Computed values

According to PET-MAD-S 1.6 (machine-learned potential), CdInGaTe2S2 (P1) has a formation energy from the elements of -0.65 eV atom⁻¹.

At the r2SCAN+rVV10 level, ScGeSbSe4 (R3m) shows a formation energy from the elements of -0.82 eV atom⁻¹.